Computed values

According to HSE06@PBE, HfZr$_3$Se$_8$ (space group #25) has a calculated smallest direct gap of 1.379 eV.
At the DFT (PBEsol) level, a sheet of SbI$_3$ shows a lowest optical-branch frequency at the BZ center (negative for an imaginary mode) of 28.40 cm⁻¹.